zinc-blende ZnS (F-43m), Zn-site Al complexed with interstitial H, charge 0, atom: Zn with 4 S at 2.34 to 2.38 Å, 2.3 Å from the defect by PBEsol ΔSCF on r2SCAN geometries (remark: such values missed their lab check, which had only other elements) => change in zinc 2p binding energy from its perfect-crystal value -0.12 eV
low-density amorphous InGaZnO4 (5.24 g/cm³), Zn atom (neighbours O at 1.91, 1.98 and 2.05 Å; H at 1.62 Å; nearest metal Zn at 2.76 Å; 1.62 Å from the defect) at an O vacancy with one H 2.6 Å away (charge -1; as H on metal; the missing O was bonded to 2 In and 2 Zn; the metals nearest to the vacant site are In at 1.6 Å, In at 2.0 Å, Zn at 2.2 Å, Zn at 2.3 Å and Ga at 3.4 Å) by r2SCAN ΔSCF (remark: not checked against measurements; a learned potential made the glass; metals trap two of the electrons, and in HSE06 such forms are almost never as stable as charge +1; without the cell's charged background, about 0.2 eV higher per unit of positive charge) => Zn 2p binding energy relative to the average for zinc in the defect-free film -0.15 eV
amorphous mixed oxide of indium, gallium and zinc in the atomic proportions 2:1:1, Zn atom (neighbours O at 1.88, 2.05, 2.07 and 2.41 Å; H at 1.80 Å; nearest metal In at 2.83 Å; 1.8 Å from the defect) at an O vacancy holding one H (charge -1; as H on metal; the missing O was bonded to 1 Ga and 2 Zn; nearest metals Zn at 1.6 Å, Ga at 1.6 Å, Zn at 2.6 Å, Zn at 2.7 Å and Zn at 3.4 Å) by HSE06 ΔSCF on r2SCAN geometries (remark: not checked against measurements; a learned potential made the glass; it may ionize in a larger cell; metals trap two of the electrons, and in HSE06 such forms are almost never as stable as charge +1; without the cell's charged background, about 0.2 eV higher per unit of positive charge) => Zn 2p binding energy relative to the average for zinc in the defect-free film -0.17 eV
amorphous oxide of Ga and Zn in the atomic ratio 1:5, Zn atom (neighbours O at 1.91, 1.93, 2.00 and 2.02 Å; nearest metal Zn at 2.78 Å), defect-free, quenched sample 5 by HSE06 ΔSCF on r2SCAN geometries (remark: not checked against measurements; a learned potential made the glass) => Zn 2p binding energy relative to the average for zinc in the defect-free film -0.20 eV
amorphous mixed oxide of indium, gallium and zinc in the atomic proportions 1:3:6, Zn atom (neighbours O at 1.96, 1.97, 2.00 and 2.04 Å; nearest metal Zn at 2.68 Å), defect-free, quenched sample 6 by HSE06 ΔSCF on r2SCAN geometries (remark: not checked against measurements; a learned potential made the glass) => Zn 2p binding energy relative to the average for zinc in the defect-free film 0.00 eV
zinc-blende ZnSe (F-43m), Se monovacancy complexed with interstitial H, charge +1, atom: Zn with 3 Se at 2.37 Å, 3.0 Å from the defect by r2SCAN ΔSCF (remark: such values missed their lab check, which had only other elements) => change in zinc 2p binding energy from its perfect-crystal value 0.91 eV, initial-state Zn 2p binding-energy shift with respect to the pristine crystal 0.86 eV, final-state contribution to the Zn 2p core-level shift relative to the perfect crystal 0.05 eV
amorphous oxide of In and Zn in the atomic ratio 5:1, Zn atom (neighbours O at 2.03, 2.09, 2.10 and 2.15 Å; H at 1.76 Å; nearest metal Zn at 2.79 Å; 1.76 Å from the defect) at interstitial H (charge -1; as H on metal; nearest metals Zn at 1.8 Å, In at 2.0 Å, In at 3.3 Å, In at 3.3 Å and In at 3.4 Å) by LAK ΔSCF on r2SCAN geometries (remark: not checked against measurements; a learned potential made the glass; usually not the lowest form at this charge; without the cell's charged background, about 0.2 eV higher per unit of positive charge) => Zn 2p binding energy relative to the average for zinc in the defect-free film -0.06 eV
amorphous Ga-Zn oxide (Ga:Zn = 1:2), Zn atom (neighbours O at 1.79, 1.84 and 1.98 Å; nearest metal Zn at 2.79 Å; 2.36 Å from the defect) at an O vacancy (charge +2; the missing O was bonded to 4 Zn; nearest metals Zn at 2.4 Å, Zn at 2.5 Å, Zn at 2.7 Å, Zn at 2.8 Å and Zn at 3.2 Å) by LAK ΔSCF on r2SCAN geometries (remark: not checked against measurements; a learned potential made the glass; without the cell's charged background, about 0.2 eV higher per unit of positive charge) => Zn 2p binding energy relative to the average for zinc in the defect-free film 0.88 eV